Computed values

formula	symmetry	case	method	remark	result
TaMn2Ge	Fm-3m	(110) surface, 10.4 Å film	rMS-RPBEl	-	work function φ 4.37 eV
TaPtSSe3	P3m1	neutral H interstitial, 24-atom cell	AM05	-	electronic density of states near the Fermi level (within about 0.4 eV) 0.380 states/eV per atom
Ta3W2Mo3	R-3m	Nb substituting for Ta, 1 in 12	DFT-HSE06	-	electronic density of states near the Fermi level (within about 0.4 eV) 0.466 states/eV per atom
tetragonal InNi6Sb	P4/mmm	neutral vacant nickel site (Va_Ni) (next to 8 Ni and 4 Sb), cell size N_atoms = 32	PBEsol+DMFT	-	largest lasting magnetic moment of any d shell in the paramagnetic regime 0.166 μ_B; maximum equal-time d-shell moment 1.004 μ_B
rhombohedral MoNb4S10	R3m	-	r²SCAN+D3(BJ)	-	lattice constant a 3.302 Å; c 90.70 Å
monoclinic Pt2Se10SnV2	Cm	freestanding sheet, thickness of 2 layers	r²SCAN+D3(BJ)	-	ionization energy 5.68 eV
RbUO3	Pm-3m	K substituting for Rb, 1 in 7	BEEF-vdW	-	net spin magnetisation per cell 7.001 μ_B; largest local spin magnetic moment μ_spin 1.067 μ_B
monoclinic FeSc4Te	C2/c	-	optB88-vdW	-	electronic density of states near the Fermi level (within about 0.4 eV) 0.927 states/eV per atom
orthorhombic Ir4Ta3W	Pmmm	-	DFT (LDA)	-	electronic density of states near the Fermi level (within about 0.4 eV) 0.657 states/eV per atom
orthorhombic AlGa4N4P	Imm2	neutral aluminum-on-phosphorus antisite defect (Al_P), 50-atom cell, chemical potentials of the pure elements	DFT-r2SCAN	-	E_f 2.56 eV
rhombohedral KLaSSe	R3m	(11-20) facet, 4.3-Å-thick slab	DFT-PBEsol	-	E_vac − E_CBM 1.97 eV
monoclinic Ge2SSnTe2	Pm	arsenic-on-sulfur substitution (As_S) (next to 4 Ge and 2 Sn), site fraction 1/4	DFT-PBEsol	doubtful: the cells may differ in a second way, such as a distortion that only some of them made, so their differences needn't come from the stated change	theoretical maximum bandgap in the neighbourhood of the Fermi energy 0.219 eV
delafossite LaCuO2	R-3m	Cr substituting for Cu, 1 in 8	DFT-PBEsol	-	ΔE_sub 0.86 eV
ZnCrNiO4	Imma	F substituting for O (next to 1 Cr, 2 Ni and 1 Zn), 1 in 16	DFT-PBEsol	-	ΔE_sub -0.51 eV
rhombohedral InS2Te	R-3m	(11-20) facet, 7.5-Å-thick slab	r²SCAN+D3(BJ)-ATM	-	surface energy σ 0.47 J/m²
orthorhombic Ag2RaSe4Sn	I222	(001) facet, 8.5-Å-thick slab	DFT-HSE06	-	surface energy σ 0.21 J/m²